Simulation summary

[r²SCAN shifted to the HSE06 gap] SrSiF [R-3m]: ordinary index n_o at 589 nm (E ⊥ c) = 3.51, refractive index along the c axis at 589 nm = 3.20
[r²SCAN shifted to the HSE06 gap] NaCaZnScSi₄O₁₂ [C2]: refractive index (589 nm, 26° from c) = 1.69, refractive index n_b at 589 nm = 1.71, refractive index for 589 nm light polarised at an angle of 42° to the a-axis = 1.72